DFT results

polar orthorhombic (Pca21) HfO2 with Ce on 6.25% of the cation sites, (111) film at +1% biaxial strain, one quasi-random Hf30Ce2O64 cell, uniform polarization reversal with the polar and spacer layers swapping roles by r²SCAN+rVV10 -> average anion displacement relative to the cations 0.543 Å, Z* of an anion averaged over its travel -1.93 e
amorphous Si<sub>3</sub>N<sub>4</sub> film surface with NH<sub>2</sub> and NH site densities of 4.3 and 4.3 nm⁻², respectively, reaction [CH3O3S]* + Hf(NMe2)4 → NMe2* + [CH3O3S]Hf(NMe2)3 (Hf(NMe2)4 = tetrakis(dimethylamido)hafnium) at a full inhibitor layer of methanesulfonic acid (bound by MeSO3H + NH2* → CH3SO3* + NH3; 3.4 per nm²), less one molecule per cell,, 1.16 nm² surface unit cell by r²SCAN+rVV10 (remark: not checked against measurements; an unconfirmed saddle; its edge-sharing tetrahedra may be unusually reactive; one patch of a glass that a learned potential made; the slab has a lower form) -> apparent activation energy relative to the separated reactants 0.67 eV, activation barrier from the adsorbed state 1.69 eV